With r2SCAN+D3(BJ), we obtain for an isolated sheet of MoVS₃Se (space group Cm, No. 8) (2L) a DOS near EF (about ±0.2 eV) of 0.504 states/eV per atom.
Calculations on the (100) surface of LaNiCuSi2 (space group P4/nmm) (8.2 Å film) with HSE (remark: doubtful: it includes the strain energy of another functional's geometry) yield an E_surf of 1.55 J/m^2.